Computed values

formula & system & functional & remark & result \\
\hline
fluorinated monoclinic HfO2(001), with 7.6 bridging F per nm² & F atom (bonded to C, and to Hf of the surface) of intact adsorbed CHF3, coverage 0.95 per nm² & r2SCAN on r2SCAN+rVV10 geometries & one of several forms of this termination; the surface is metastable, as it has a lower form & Bader charge on F in the ground state -0.67 e; F Bader charge (core-hole state, incl. hole charge) 0.04 e; number of electrons gained by the adsorbate on core-hole formation from Bader analysis, which overestimates the charge transfer 0.09 \\
AlN(10-10) (clean surface) & F atom (in F4Mo; bonded to Mo, and to Al of the surface; F-Mo 2.24 Å, F-surface Al 1.78 Å) of reacted MoF6 (split into F4Mo (on Al and N) and 2 × F (on Al)), θ = 1.08 nm⁻² & r2SCAN on r2SCAN+rVV10 geometries & other products may be lower & Bader charge on F in the ground state -0.81 e; F Bader charge (core-hole state, incl. hole charge) -0.04 e; number of electrons gained by the adsorbate on core-hole formation from Bader analysis, which overestimates the charge transfer 0.27 \\
pristine β-Si3N4(0001) & F atom (bonded to Si of the surface) of reacted BF3 (split into BF2 (on N and Si) and F (on Si)), θ = 0.67 nm⁻² & r2SCAN on r2SCAN+rVV10 geometries & the surface is metastable, as it has a lower form; other products may be lower & Bader charge on F in the ground state -0.84 e; F Bader charge (core-hole state, incl. hole charge) -0.02 e; number of electrons gained by the adsorbate on core-hole formation from Bader analysis, which overestimates the charge transfer 0.17 \\
NH/TiN(111) (1 ML, bulk-continuation N sites) & F atom (in F5W; bonded to W; accepting 2 H bonds from N; one of 4 alike) of the adsorbed product of the step N-H* + WF6 → N-WF5* + HF, θ = 1.08 nm⁻² & r2SCAN on r2SCAN+rVV10 geometries & an idealized termination; the product may have lower forms & Bader charge on F in the ground state -0.65 e; F Bader charge (core-hole state, incl. hole charge) 0.01 e; number of electrons gained by the adsorbate on core-hole formation from Bader analysis, which overestimates the charge transfer 0.73; initial-state F 1s CLS range over like atoms (max − min) 0.10 eV \\